{"compound": "UI2Cl", "space_group": "Cmcm", "method": "r2SCAN+rVV10", "formation energy from the elements [eV per atom]": -1.60}